amorphous InGaZnO4 (cooled at 270 K/ps), Zn atom (bonded to 4 O; 3.59 Å from the defect) at interstitial H (charge +1; as a hydroxyl; nearest metals Zn at 2.3 Å, In at 2.6 Å, Ga at 2.6 Å, Zn at 2.7 Å and In at 3.0 Å); LAK on r2SCAN geometries (remark: such values missed their lab check; a learned potential made the glass); quadrupole coupling C_Q of ⁶⁷Zn: 16.9 MHz